Calculated properties

Compound, Symmetry, Method, Remark, "Energy of mixing ΔE_mix (reference states: CsKCd2P2 and CsRbCd2P2, both in space group P-3m1) [meV per atom]"
Cs2RbKCd4P4, C2/m, AM05, doubtful: it includes the strain energy of another functional's geometry, 1.862